Computed values

hexagonal La2O3 [P-3m1, trigonal], interstitial nitrogen atom by r²SCAN with HSE06 band edges (remark: further charges may be stable) => transition level above valence band (+3/+2) 1.13 eV, transition level below conduction band (+3/+2) 4.16 eV, transition level above valence band (+2/+1) 1.65 eV, transition level below conduction band (+2/+1) 3.63 eV, transition level above valence band (+1/0) 2.13 eV, transition level below conduction band (+1/0) 3.15 eV
monoclinic BaSi2O5, vacancy on the oxygen sublattice, 4e site (0, 0.77, 0.25) by DD-RSH-CAM (remark: further charges may be stable) => transition level above valence band (+2/0) 5.70 eV, transition level below conduction band (+2/0) 3.42 eV